Simulation summary

| compound | symmetry | theory | theoretical least direct gap [eV] |
|---|---|---|---|
| Li3Mn2Cl8 | P2/c | r2SCAN+U+rVV10 | 0.50 |